* amorphous In-Ga-Zn oxide (In:Ga:Zn = 2:1:1), In atom (bonded to 5 O; to 6 O without the defect; 3.68 Å from the defect) at an O vacancy holding two H (charge +2; as one H on metal and a hydroxyl; the missing O was bonded to 1 In, 1 Ga and 1 Zn; nearest metals Ga at 1.8 Å, Zn at 2.1 Å, In at 2.1 Å, Ga at 3.0 Å and Zn at 3.6 Å): LAK on r2SCAN geometries (remark: such values missed their lab check, which had only other elements; a learned potential made the glass; includes a lasting rearrangement of the glass) C_Q (e²qQ/h) of ¹¹⁵In -219 MHz
* non-crystalline InGaZnO₄, In atom (bonded to 5 O; to 6 O without the defect; 2.28 Å from the defect) at an O vacancy (charge 0; the missing O was bonded to 3 In and 1 Zn; nearest metals In at 1.7 Å, Zn at 1.7 Å, In at 2.3 Å, In at 2.6 Å and Ga at 3.6 Å): r²SCAN (remark: such values missed their lab check, which had only other elements; a learned potential made the glass; the sign means little, as η is near 1) C_Q (e²qQ/h) of ¹¹⁵In -198 MHz, η (EFG) 0.92
* In-Ga-O in the amorphous phase (In:Ga at. ratio 3:1), In atom (bonded to 5 O at 1.99 to 2.31 Å), sample 4, generated by quenching, no defect introduced: LAK on r2SCAN geometries (remark: such values missed their lab check, which had only other elements; a learned potential made the glass) C_Q (e²qQ/h) of ¹¹⁵In -421 MHz
* a-In–Ga–Zn–O with cation ratio In:Ga:Zn = 3:1:2, In atom (bonded to 6 O; 2.63 Å from the defect) at an O vacancy (charge +2; the missing O was bonded to 3 In and 1 Zn; nearest metals Zn at 1.9 Å, In at 2.3 Å, In at 2.4 Å, In at 2.6 Å and In at 3.4 Å): r²SCAN (remark: such values missed their lab check, which had only other elements; a learned potential made the glass; includes a lasting rearrangement of the glass) C_Q (e²qQ/h) of ¹¹⁵In 77 MHz, η (EFG) 0.63
* amorphous In-Ga-Zn oxide (In:Ga:Zn = 1:1:2), In atom (bonded to 6 O; 3.65 Å from the defect) at an O vacancy (charge +2; the missing O was bonded to 1 In and 3 Zn; nearest metals In at 2.1 Å, Zn at 2.3 Å, Zn at 2.5 Å, Zn at 2.8 Å and Ga at 3.4 Å): r²SCAN (remark: such values missed their lab check, which had only other elements; a learned potential made the glass) C_Q (e²qQ/h) of ¹¹⁵In -288 MHz, η (EFG) 0.51
* non-crystalline In₂O₃, In atom (bonded to 6 O at 2.11 to 2.33 Å), sample 2, generated by quenching, no defect introduced: r²SCAN (remark: such values missed their lab check, which had only other elements; a learned potential made the glass) C_Q (e²qQ/h) of ¹¹⁵In -154 MHz, η (EFG) 0.19
* a-In–Ga–Zn–O with cation ratio In:Ga:Zn = 2:1:2, In atom (bonded to 6 O; 2.96 Å from the defect) at an O vacancy holding two H (charge +2; as one H on metal and a hydroxyl; the missing O was bonded to 2 In, 1 Ga and 1 Zn; nearest metals Zn at 1.9 Å, In at 2.2 Å, Ga at 2.4 Å, In at 2.6 Å and Zn at 3.2 Å): r²SCAN (remark: such values missed their lab check, which had only other elements; a learned potential made the glass) C_Q (e²qQ/h) of ¹¹⁵In 145 MHz, η (EFG) 0.88
* In-Zn-O in the amorphous phase (In:Zn at. ratio 1:1), In atom (bonded to 6 O at 2.12 to 2.33 Å), sample 1, generated by quenching, no defect introduced: r2SCAN with semicore states (remark: such values missed their lab check, which had only other elements; a learned potential made the glass) C_Q (e²qQ/h) of ¹¹⁵In 216 MHz
* In-Zn-O in the amorphous phase (In:Zn at. ratio 1:2), In atom (bonded to 5 O at 2.09 to 2.31 Å), sample 1, generated by quenching, no defect introduced: r²SCAN (remark: such values missed their lab check, which had only other elements; a learned potential made the glass) C_Q (e²qQ/h) of ¹¹⁵In -151 MHz, η (EFG) 0.87
* a-In–Ga–Zn–O with cation ratio In:Ga:Zn = 1:3:2, In atom (bonded to 5 O; 2.56 Å from the defect) at interstitial H (charge +1; as a hydroxyl; nearest metals Ga at 2.5 Å, In at 2.6 Å, Zn at 2.7 Å, Ga at 2.9 Å and Ga at 3.3 Å): r²SCAN (remark: such values missed their lab check, which had only other elements; a learned potential made the glass) C_Q (e²qQ/h) of ¹¹⁵In -128 MHz, η (EFG) 0.55
* a-In–Ga–Zn–O with cation ratio In:Ga:Zn = 4:1:1, In atom (bonded to 5 O; 2.79 Å from the defect) at interstitial H (charge -1; as a hydroxyl; nearest metals In at 2.4 Å, Zn at 2.6 Å, In at 2.8 Å, In at 2.8 Å and In at 3.1 Å): LAK on r2SCAN geometries (remark: such values missed their lab check, which had only other elements; a learned potential made the glass; metals trap two of the electrons, and in HSE06 such forms are almost never as stable as charge +1; includes a lasting rearrangement of the glass) C_Q (e²qQ/h) of ¹¹⁵In -175 MHz
* a-In–Ga–Zn–O with cation ratio In:Ga:Zn = 2:1:3, In atom (bonded to 5 O; to 6 O without the defect; 3.70 Å from the defect) at interstitial H (charge -1; as H on metal; nearest metals Ga at 1.6 Å, Ga at 2.0 Å, Zn at 2.6 Å, Zn at 3.1 Å and In at 3.3 Å): LAK on r2SCAN geometries (remark: such values missed their lab check, which had only other elements; a learned potential made the glass; usually not the lowest form at this charge) C_Q (e²qQ/h) of ¹¹⁵In 260 MHz
* In-Ga-O in the amorphous phase (In:Ga at. ratio 2:1), In atom (bonded to 5 O; to 6 O without the defect; 3.60 Å from the defect) at an O vacancy (charge +2; the missing O was bonded to 1 In and 2 Ga; nearest metals Ga at 2.1 Å, In at 2.4 Å, Ga at 2.6 Å, In at 3.3 Å and In at 3.3 Å): LAK on r2SCAN geometries (remark: such values missed their lab check, which had only other elements; a learned potential made the glass) C_Q (e²qQ/h) of ¹¹⁵In -355 MHz
* In-Ga-O in the amorphous phase (In:Ga at. ratio 1:1), In atom (neighbours O at 2.09, 2.10, 2.19 and 2.19 Å; H at 1.79 Å; nearest metal In at 3.25 Å; 1.79 Å from the defect) at an O vacancy holding one H (charge -1; as H on metal; the missing O was bonded to 3 In; nearest metals In at 1.7 Å, In at 1.9 Å, In at 2.4 Å, Ga at 3.4 Å and In at 3.4 Å): r²SCAN (remark: such values missed their lab check, which had only other elements; a learned potential made the glass; metals trap two of the electrons, and in HSE06 such forms are almost never as stable as charge +1) C_Q (e²qQ/h) of ¹¹⁵In -269 MHz, η (EFG) 0.46
* a-In–Ga–Zn–O with cation ratio In:Ga:Zn = 4:2:3, In atom (with a share of the trapped electrons; neighbours O at 2.07, 2.09, 2.13 and 2.61 Å; nearest metal In at 2.75 Å; 3.02 Å from the defect) at interstitial H (charge -1; as a hydroxyl; nearest metals In at 2.6 Å, In at 2.7 Å, In at 3.0 Å, Zn at 3.0 Å and In at 3.2 Å): HSE06 on r2SCAN geometries (remark: such values missed their lab check, which had only other elements; a learned potential made the glass; metals trap two of the electrons, and in HSE06 such forms are almost never as stable as charge +1; the sign means little, as η is near 1) C_Q (e²qQ/h) of ¹¹⁵In -198 MHz, η (EFG) 0.91
* a-In–Ga–Zn–O with cation ratio In:Ga:Zn = 5:1:6, In atom (with a share of the trapped electrons; neighbours O at 2.10, 2.11, 2.23 and 2.25 Å; nearest metal In at 2.88 Å; 2.35 Å from the defect) at an O vacancy holding one H (charge -1; as H on metal; the missing O was bonded to 3 In; nearest metals In at 1.9 Å, In at 2.2 Å, In at 2.4 Å, In at 2.5 Å and Ga at 3.6 Å): HSE06 on r2SCAN geometries (remark: such values missed their lab check, which had only other elements; a learned potential made the glass; it may ionize in a larger cell; metals trap two of the electrons, and in HSE06 such forms are almost never as stable as charge +1; includes a lasting rearrangement of the glass) C_Q (e²qQ/h) of ¹¹⁵In 281 MHz, η (EFG) 0.43